clean Cu(110) single-crystal surface, ordered monolayer of the amine C8H19N (R-NH2 → RNH2*, R = octyl), 3.72 molecules/nm², 1 per cell; BEEF-vdW on rev-vdW-DF2 geometries (remark: not checked against measurements); work function of the uncoated surface: 4.66 eV
an adlayer of CH3C on Rh(100), 1.16 nm² cell; RPBE//rev-vdW-DF2; mean formation energy per adsorbate (10.3 per nm², against CH4(g) and H2(g)): 2.45 eV